First-principles data

[DFT (r2SCAN)] Fd-3m Si_(1−x)Mg_x with x = 0.781% (3.9×10²⁰ substitutional Mg atoms per cm³), periodic dopants in charge state q = 0, undoped lattice parameters from r2SCAN, w/o SOC (remark: not checked against measurements; its carriers are neither clearly free nor bound): magnetic moment per impurity atom = 1.95 Bohr magnetons, on-site magnetic moment of magnesium = 0.06 Bohr magnetons, mag. moment on the atoms bonded to Mg = 0.37 Bohr magnetons
[LAK on r2SCAN geometries] InGaZnO4 (R3m) with W on 6.25% of the Zn sites (7.7×10²⁰ cm⁻³), crystal with Ga and Zn in separate layers, periodic array of neutral dopants, at the undoped r2SCAN lattice, site symmetry 3m, no spin-orbit coupling (remark: not checked against measurements): magnetic moment per impurity atom = 2.04 Bohr magnetons, on-site magnetic moment of tungsten = 1.54 Bohr magnetons, mag. moment on the atoms bonded to W = 0.12 Bohr magnetons